Computed values

- clean Ru(0001) surface, reaction HfI4 → HfI3* + I*, cell footprint 1.01 nm², gas pressure set to 10 Pa: transition-state theory on optB88-vdW//r2SCAN+rVV10 (remark: r2SCAN+rVV10 missed its lab check on sticking probabilities; other bonds change too; the product can fall back, so it assumes a further step that takes 1 s) log10 of the net turnover frequency in s⁻¹ at 150 °C, neglecting competing reactions 0.1, log10 of the net turnover frequency in s⁻¹ at 250 °C, neglecting competing reactions 0.1, log10 of the net turnover frequency in s⁻¹ at 350 °C, neglecting competing reactions 0.0, log10 of the net turnover frequency in s⁻¹ at 450 °C, neglecting competing reactions -0.1
- pristine TiN(100), reaction Mo(MeCp)(CO)2(NO) → O* + C8H7MoNO2* (Mo(MeCp)(CO)2(NO) = dicarbonyl(methylcyclopentadienyl)(nitrosyl)molybdenum) at a full inhibitor layer of acetic acid (bound by AcOH → C2H3O2* + ½ H2; 5.6 per nm²), cell footprint 1.78 nm², gas pressure set to 10 Pa: transition-state theory on optB88-vdW//r2SCAN+rVV10 (remark: not checked against measurements; from a constrained structure, not a true saddle; the final products' energy is unknown; the top may be a constrained point on the way into the layer; with estimated vibrations) log10 of the net turnover frequency in s⁻¹ at 150 °C, neglecting competing reactions -40.8, log10 of the net turnover frequency in s⁻¹ at 250 °C, neglecting competing reactions -33.7, log10 of the net turnover frequency in s⁻¹ at 350 °C, neglecting competing reactions -28.9
- hydroxylated monoclinic ZrO$_2$ ($\bar{1}$11) surface with a bridging OH density of 4.5 nm⁻², reaction O-H* + Ru(tmm)(CO)3 → O-Ru(CO)3(tmm·H)* (Ru(tmm)(CO)3 = tricarbonyl(trimethylenemethane)ruthenium) at a full inhibitor layer of 3-hexyne (bound by hexyne + H* → C6H11*; 3.0 per nm²), cell footprint 1.33 nm², gas pressure set to 10 Pa: transition-state theory on rev-vdW-DF2//r2SCAN+rVV10 (remark: not checked against measurements; a higher saddle may lie on the way; the product can fall back, so it assumes a further step that takes 1 s; with estimated vibrations) log10 of the net turnover frequency in s⁻¹ at 150 °C, neglecting competing reactions -44.4, log10 of the net turnover frequency in s⁻¹ at 250 °C, neglecting competing reactions -38.5, log10 of the net turnover frequency in s⁻¹ at 350 °C, neglecting competing reactions -34.5
- OH-terminated amorphous Ta$_2$O$_5$ (4.7 OH nm⁻²), reaction OH* + BuPO3H2 → O2P(OH)Bu* + H2O (BuPO3H2 = butylphosphonic acid), cell footprint 1.27 nm², gas pressure set to 10 Pa: transition-state theory on optB88-vdW//r2SCAN+rVV10 (remark: r2SCAN+rVV10 missed its lab check on sticking probabilities; a higher saddle may lie on the way; a lower path may exist; one patch of a glass that a learned potential made; the slab has a lower form; with estimated vibrations) log10 of the net turnover frequency in s⁻¹ at 150 °C, neglecting competing reactions 2.0, log10 of the net turnover frequency in s⁻¹ at 250 °C, neglecting competing reactions 4.2, log10 of the net turnover frequency in s⁻¹ at 350 °C, neglecting competing reactions 4.3, log10 of the net turnover frequency in s⁻¹ at 450 °C, neglecting competing reactions 4.2
- amorphous MoO$_3$ with 4.1 × 10¹⁴ OH/cm² (model of Mo native oxide), reaction O-H* + MoO2Cl2 → O-MoO2Cl* + HCl at a full inhibitor layer of 3-hexyne (bound by hexyne + H* → C6H11*; 2.7 per nm²), less one molecule per cell,, cell footprint 1.46 nm², gas pressure set to 10 Pa: transition-state theory on HSE06-D3(BJ)//r2SCAN+rVV10 (remark: not checked against measurements; from a constrained structure, not a true saddle; one patch of a glass that a learned potential made; the products lie above the transition state; with estimated vibrations) log10 of the net turnover frequency in s⁻¹ at 250 °C, neglecting competing reactions -3.5, log10 of the net turnover frequency in s⁻¹ at 400 °C, neglecting competing reactions -2.7, log10 of the net turnover frequency in s⁻¹ at 550 °C, neglecting competing reactions -2.3
- a-Si$_3$N$_4$ with 4.3 NH$_2$/nm² and 4.3 NH/nm², reaction [CH3O3S]* + MoCl5 → Cl* + [CH3O3S]MoCl4 at a full inhibitor layer of methanesulfonic acid (bound by MeSO3H + NH2* → CH3SO3* + NH3; 3.4 per nm²), less one molecule per cell,, cell footprint 1.16 nm², gas pressure set to 10 Pa: transition-state theory on optB88-vdW//r2SCAN+rVV10 (remark: not checked against measurements; from a constrained structure, not a true saddle; its edge-sharing tetrahedra may be unusually reactive; one patch of a glass that a learned potential made; the slab has a lower form; with estimated vibrations) log10 of the net turnover frequency in s⁻¹ at 250 °C, neglecting competing reactions -18.8, log10 of the net turnover frequency in s⁻¹ at 400 °C, neglecting competing reactions -15.1, log10 of the net turnover frequency in s⁻¹ at 550 °C, neglecting competing reactions -12.7
- clean W(110) surface, reaction HfCp(NMe2)3 → C11H22HfN3* + H* (by C-H scission; HfCp(NMe2)3 = (cyclopentadienyl)tris(dimethylamido)hafnium) at a full inhibitor layer of 1,3-dimethylimidazol-2-ylidene (bound by IMe → C5H7N2* + ½ H2; 3.4 per nm²), cell footprint 1.48 nm², gas pressure set to 10 Pa: transition-state theory on optB88-vdW//r2SCAN+rVV10 (remark: not checked against measurements; a product has no bond to the surface, and might desorb; an unconfirmed saddle; assumes that the H is carried off; with estimated vibrations) log10 of the net turnover frequency in s⁻¹ at 150 °C, neglecting competing reactions -17.1, log10 of the net turnover frequency in s⁻¹ at 250 °C, neglecting competing reactions -15.2, log10 of the net turnover frequency in s⁻¹ at 350 °C, neglecting competing reactions -13.8
- clean Co(0001) surface, reaction [C2H3O2]* + Ru(tmm)(CO)3 → [C2H3O2]Ru(tmm)(CO)2* + CO (Ru(tmm)(CO)3 = tricarbonyl(trimethylenemethane)ruthenium) at a full inhibitor layer of acetic acid (bound by AcOH → C2H3O2* + ½ H2; 6.8 per nm²), less one molecule per cell,, cell footprint 1.47 nm², gas pressure set to 10 Pa: transition-state theory on optB88-vdW//r2SCAN+rVV10 (remark: not checked against measurements; an upper limit; from a constrained structure, not a true saddle; the final products' energy is unknown; the true top may be higher; with estimated vibrations) log10 of the net turnover frequency in s⁻¹ at 150 °C, neglecting competing reactions -12.6, log10 of the net turnover frequency in s⁻¹ at 250 °C, neglecting competing reactions -10.5, log10 of the net turnover frequency in s⁻¹ at 350 °C, neglecting competing reactions -9.0
- clean Cu(111) surface, reaction MoF6 → MoF5* + F*, cell footprint 0.88 nm², gas pressure set to 10 Pa: transition-state theory on rev-vdW-DF2//r2SCAN+rVV10 (remark: this method missed its lab check on sticking probabilities; the product can fall back, so it assumes a further step that takes 1 s) log10 of the net turnover frequency in s⁻¹ at 150 °C, neglecting competing reactions -15.0, log10 of the net turnover frequency in s⁻¹ at 250 °C, neglecting competing reactions -14.3, log10 of the net turnover frequency in s⁻¹ at 350 °C, neglecting competing reactions -13.8, log10 of the net turnover frequency in s⁻¹ at 450 °C, neglecting competing reactions -13.4
- OH-terminated amorphous SiO$_2$ (4.1 OH nm⁻²), reaction O-H* + Ta(NMe2)5 → O-Ta(NMe2)4* + HNMe2 (Ta(NMe2)5 = pentakis(dimethylamido)tantalum) at a full inhibitor layer of (dimethylamino)trimethylsilane (bound by SiMe3(NMe2) + H* → SiC3H9* + C2H7N; 2.8 per nm²), less one molecule per cell,, cell footprint 1.45 nm², gas pressure set to 10 Pa: transition-state theory on r2SCAN+rVV10 (remark: not checked against measurements; one patch of a glass that a learned potential made; the slab has a lower form; with estimated vibrations) log10 of the net turnover frequency in s⁻¹ at 150 °C, neglecting competing reactions -5.1, log10 of the net turnover frequency in s⁻¹ at 250 °C, neglecting competing reactions -5.0, log10 of the net turnover frequency in s⁻¹ at 350 °C, neglecting competing reactions -4.9
- clean Mo(110) surface, reaction SiH3(NiPr2) → SiH2(NiPr2)* + H* (SiH3(NiPr2) = (diisopropylamino)silane) at a full inhibitor layer of butanethiol (bound by BuSH → C4H9S* + ½ H2; 5.9 per nm²), cell footprint 1.54 nm², gas pressure set to 10 Pa: transition-state theory on r2SCAN+rVV10 (remark: not checked against measurements; from a constrained structure, not a true saddle; the final products' energy is unknown; the inhibitors move aside, over an unknown barrier; the top may be a constrained point on the way into the layer; with estimated vibrations) log10 of the net turnover frequency in s⁻¹ at 150 °C, neglecting competing reactions -39.7, log10 of the net turnover frequency in s⁻¹ at 250 °C, neglecting competing reactions -32.4, log10 of the net turnover frequency in s⁻¹ at 350 °C, neglecting competing reactions -27.4
- Si(100)-(2×1), with one H on each dimer atom, reaction EtOH → OEt* + H* (by O-H scission, opening one of the surface's Si-Si bonds; EtOH = ethanol), 1.18 nm² cell, gas at 10 Pa: transition-state theory on optB88-vdW//r2SCAN+rVV10 (remark: r2SCAN+rVV10 missed its lab check on sticking probabilities) log10 of the net turnover frequency in s⁻¹ at 150 °C, neglecting competing reactions -8.4, log10 of the net turnover frequency in s⁻¹ at 250 °C, neglecting competing reactions -6.7, log10 of the net turnover frequency in s⁻¹ at 350 °C, neglecting competing reactions -5.6, log10 of the net turnover frequency in s⁻¹ at 450 °C, neglecting competing reactions -4.9